Simulation summary

With PBEsol on r2SCAN geometries, we obtain for vacancy-mediated migration of iron in titanium disilicide (TiSi2) in Cmcm, #63 (substituting for Ti, with an Ti vacancy partner, cell setting a < c < b) a magnetic moment of Fe (at the transition state) of 0 μB.